Calculated properties

With r2SCAN+rVV10, we obtain for the polar Pca2₁ phase of Hf0.5Zr0.5O2 with 6.25 cat.% Sc and 6.25 cat.% P (zero stress, one Hf14Zr14Sc2P2O64 special quasirandom structure (SQS)) (remark: not checked against measurements) a one third of the trace of the optical dielectric tensor of 4.77.
With DFT-PBEsol, we obtain for tetragonal (P42/nmc) Hf0.5Zr0.5O2 with Ti on 12.5% of the cation sites (clamped to the polar phase's (111) plane at -2% biaxial strain, in its own lowest orientation, one quasi-random Hf14Zr14Ti4O64 cell) (remark: not checked against measurements; the tetragonal cell is distorted, and is tetragonal only on average) a one third of the trace of the optical dielectric tensor of 5.51.
With DFT-r2SCAN, we obtain for tetragonal (P42/nmc) Hf0.5Zr0.5O2 with N on 3.12% of the anion sites and compensating vacancies on 1.56% of the O sites (clamped to the polar phase's (001) plane at -2% biaxial strain, in its own lowest orientation, one quasi-random Hf16Zr16O61N2 cell) (remark: not checked against measurements; the tetragonal cell is distorted, and is tetragonal only on average) a one third of the trace of the optical dielectric tensor of 5.00.
Calculations on tetragonal (P42/nmc) Hf0.5Zr0.5O2 with Gd on 6.25% of the cation sites, Ti on 3.12% of the cation sites and compensating vacancies on 1.56% of the O sites (stress-free, one quasi-random Zr15Hf14Gd2TiO63 cell) with DFT-PBEsol (remark: not checked against measurements) yield a one third of the trace of the optical dielectric tensor of 5.37.
With DFT (LDA), we obtain for the polar Pca2₁ phase of HfO2 with 12.5 cat.% La and F on 6.25% of anion sites (zero stress, one Hf28La4O60F4 special quasirandom structure (SQS)) (remark: not checked against measurements) a one third of the trace of the optical dielectric tensor of 4.98.
Calculations on polar orthorhombic (Pca21) HfO2 with Al on 6.25% of the cation sites and Mo on 3.12% of the cation sites (stress-free, one quasi-random Hf29Al2MoO64 cell) with DFT-r2SCAN (remark: not checked against measurements) yield a one third of the trace of the optical dielectric tensor of 4.74.
With DFT-PBEsol, we obtain for (Sc, V) co-doped monoclinic Hf0.5Zr0.5O2 (P21/c) with 9.38% Sc and 9.38% V on the cation sites (zero stress, one Hf13Zr13Sc3V3O64 special quasirandom structure (SQS)) (remark: not checked against measurements) a one third of the trace of the optical dielectric tensor of 5.50.
Calculations on La–Y co-doped polar o-phase Hf0.5Zr0.5O2 (Pca2_1) with La on 6.25% and Y on 6.25% of cation sites, compensated by vacancies on 3.12% of O sites (zero stress, one Hf14Zr14La2Y2O62 special quasirandom structure (SQS)) with DFT-PBEsol (remark: not checked against measurements) yield a one third of the trace of the optical dielectric tensor of 5.17.
With r2SCAN+rVV10, we obtain for polar orthorhombic (Pca21) ZrO2 with Y on 3.12% of the cation sites and Cl on 1.56% of the anion sites (stress-free, one quasi-random Zr31YO63Cl cell) (remark: not checked against measurements) a one third of the trace of the optical dielectric tensor of 5.06.
With DFT-PBEsol, we obtain for Al-doped tetragonal (P42/nmc) ZrO2 with Al on 12.5% of cation sites and compensating vacancies on 3.12% of O sites (film constrained in plane to the (001) net of the polar phase, biaxially strained by +2%, own lowest-energy orientation, alloy modeled by one Zr28Al4O62 SQS) (remark: not checked against measurements; the tetragonal cell is distorted, and is tetragonal only on average) a one third of the trace of the optical dielectric tensor of 5.08.
Calculations on strontium and tantalum co-doped tetragonal-phase HfO2 (P42/nmc), at 3.12% and 6.25% of cation sites, respectively (zero stress, one Hf29Ta2SrO64 special quasirandom structure (SQS)) with DFT-PBEsol (remark: not checked against measurements; the tetragonal cell is distorted, and is tetragonal only on average) yield a one third of the trace of the optical dielectric tensor of 5.22.
With DFT-r2SCAN, we obtain for tetragonal (P42/nmc) Hf0.5Zr0.5O2 with Si on 3.12% of the cation sites and Ce on 3.12% of the cation sites (stress-free, one quasi-random Hf15Zr15SiCeO64 cell) (remark: not checked against measurements; the tetragonal cell is distorted, and is tetragonal only on average) a one third of the trace of the optical dielectric tensor of 4.90.
With r2SCAN+rVV10, we obtain for the polar Pca2₁ phase of Hf0.5Zr0.5O2 with 6.25 cat.% Mg and 6.25 cat.% W (zero stress, one Hf14Zr14Mg2W2O64 special quasirandom structure (SQS)) (remark: not checked against measurements) a one third of the trace of the optical dielectric tensor of 4.95.